Calculated properties

Compound  Functional  Result
BaCu4S3 (010) grown on Si (100), coincidence cell 2  r2SCAN+rVV10 with HSE06 band edges  VBO (BaCu4S3 relative to Si) -0.0469 eV; CBO (BaCu4S3 relative to Si) -0.296 eV
Sr3V2O8 (0001) grown on hexagonal MoTe2 (0001)  r2SCAN+rVV10 with HSE06 band edges  VBO (Sr3V2O8 relative to MoTe2) -0.547 eV; CBO (Sr3V2O8 relative to MoTe2) 3.48 eV
cubic ZnS (100) grown on AgCl (100)  r2SCAN+rVV10 with HSE06 band edges  VBO (ZnS relative to AgCl) 0.571 eV; CBO (ZnS relative to AgCl) 1.62 eV
Li2Te (110) grown on BAs (110)  r2SCAN+rVV10 with HSE06 band edges  VBO (Li2Te relative to BAs) -1.52 eV; CBO (Li2Te relative to BAs) -0.359 eV
ZnTe (110) grown on trigonal SiO2 (10-10), coincidence cell 3  r2SCAN+rVV10 with HSE06 band edges  VBO (ZnTe relative to SiO2) 3.69 eV; CBO (ZnTe relative to SiO2) -2.14 eV
hexagonal MoS2 (0001) grown on GaAsO4 (0001)  r2SCAN+rVV10 with HSE06 band edges  VBO (MoS2 relative to GaAsO4) 3.01 eV; CBO (MoS2 relative to GaAsO4) -0.855 eV
P-4m2 AlInAs2(001) [zincblende (100)] on C2/m GaTe(20-1)  r2SCAN+rVV10 with HSE06 band edges  VBO (AlInAs2 relative to GaTe) 0.342 eV; CBO (AlInAs2 relative to GaTe) 0.0901 eV
LaSF (001) grown on Cu2CdSiTe4 (001)  r2SCAN+rVV10 with HSE06 band edges  VBO (LaSF relative to Cu2CdSiTe4) -2.01 eV; CBO (LaSF relative to Cu2CdSiTe4) -0.798 eV
BaI2 (100) grown on MoO3 (100)  r2SCAN+rVV10 with HSE06 band edges  VBO (BaI2 relative to MoO3) 2.85 eV; CBO (BaI2 relative to MoO3) 3.54 eV
Fd-3m ZnGa2O4(100) on Fm-3m GeTe(100)  r2SCAN+rVV10 with HSE06 band edges  VBO (ZnGa2O4 relative to GeTe) -3.93 eV; CBO (ZnGa2O4 relative to GeTe) 0.204 eV
RbIO3 (11-20) grown on SrTiO3 (110)  r2SCAN+rVV10 with HSE06 band edges  VBO (RbIO3 relative to SrTiO3) 0.0993 eV; CBO (RbIO3 relative to SrTiO3) 0.351 eV
c-BN (110) grown on MgPdF6 (01-12)  r2SCAN+rVV10 with HSE06 band edges  VBO (BN relative to MgPdF6) 2.71 eV; CBO (BN relative to MgPdF6) 4.27 eV
R-3m Sr3P2O8(01-15) on Pnnm CaCl2(100)  r2SCAN+rVV10 with HSE06 band edges  VBO (Sr3P2O8 relative to CaCl2) 0.148 eV; CBO (Sr3P2O8 relative to CaCl2) 0.637 eV
Rb2HgO2 (001) grown on CuInSe2 (101)  r2SCAN+rVV10 with HSE06 band edges  VBO (Rb2HgO2 relative to CuInSe2) 0.487 eV; CBO (Rb2HgO2 relative to CuInSe2) 3.14 eV
GaP (110) grown on Bi2Te3 (0001), coincidence cell 2  r2SCAN+rVV10 with HSE06 band edges  VBO (GaP relative to Bi2Te3) -0.0519 eV; CBO (GaP relative to Bi2Te3) 1.90 eV
Rb2Te (111) grown on Ca2Pt3O8 (0001)  r2SCAN+rVV10 with HSE06 band edges  VBO (Rb2Te relative to Ca2Pt3O8) 0.972 eV; CBO (Rb2Te relative to Ca2Pt3O8) 0.530 eV
Li2O (111) grown on SnO2 (101)  r2SCAN+rVV10 with HSE06 band edges  VBO (Li2O relative to SnO2) 1.77 eV; CBO (Li2O relative to SnO2) 5.59 eV
Ba2SnO4 (001) grown on TeO2 (101)  r2SCAN+rVV10 with HSE06 band edges  VBO (Ba2SnO4 relative to TeO2) -0.000544 eV; CBO (Ba2SnO4 relative to TeO2) 0.296 eV
Cmc21 Si2N2O(100) on P42/mnm Bi2MgO6(101)  r2SCAN+rVV10 with HSE06 band edges  VBO (Si2N2O relative to Bi2MgO6) 0.228 eV; CBO (Si2N2O relative to Bi2MgO6) 5.81 eV
SrCl2 (111) grown on LaOF (101)  r2SCAN+rVV10 with HSE06 band edges  VBO (SrCl2 relative to LaOF) -0.897 eV; CBO (SrCl2 relative to LaOF) -0.643 eV
hexagonal CdS (10-10) grown on Ba2ZnN2 (101)  r2SCAN+rVV10 with HSE06 band edges  VBO (CdS relative to Ba2ZnN2) -0.921 eV; CBO (CdS relative to Ba2ZnN2) 0.0868 eV
XeF4 (10-2) grown on CuInSe2 (110)  r2SCAN+rVV10 with HSE06 band edges  VBO (XeF4 relative to CuInSe2) -1.26 eV; CBO (XeF4 relative to CuInSe2) 2.64 eV
InSbS3 (001) grown on PbTe (111)  r2SCAN+rVV10 with HSE06 band edges  VBO (InSbS3 relative to PbTe) -1.97 eV; CBO (InSbS3 relative to PbTe) -0.198 eV
Cs2Se3 (010) grown on AlInAs2 (001) [zincblende (100)]  r2SCAN+rVV10 with HSE06 band edges  VBO (Cs2Se3 relative to AlInAs2) -1.30 eV; CBO (Cs2Se3 relative to AlInAs2) -1.06 eV